First-principles data

V3WS4Se2Te2 (space group P3m1), in the unit cell of WMo3S4Se2Te2 / PBEsol+DMFT / calculated energy band gap 0.00 eV
TlNbF8 (space group Amm2) / GW (G0W0 from r²SCAN) / calculated energy band gap 4.05 eV
InAlSe3 (space group R3m) / HSEsol / calculated energy band gap 1.97 eV
InPt2Zr (space group Pm-3m) / r2SCAN meta-GGA / calculated energy band gap 0.00 eV
ordered ZnGa1.5Al0.5O4 (space group R-3m), sheared by +5.4% between the [1-100] and [0001] axes / r2SCAN meta-GGA / calculated energy band gap 3.46 eV
PtHf2Se6 (space group R-3) / GW (G0W0 from HSE06) / calculated energy band gap 1.78 eV
ordered GeCdS1.5Te0.5 (space group Cm) / optB88-vdW (remark: doubtful: the gap is so narrow that the bands may be crossed or inverted) / calculated energy band gap 0.10 eV
C10H8Br2Cl2Bi2Pt (space group P-1) / r2SCAN meta-GGA (remark: doubtful: the gap is so narrow that the bands may be crossed or inverted) / calculated energy band gap 0.13 eV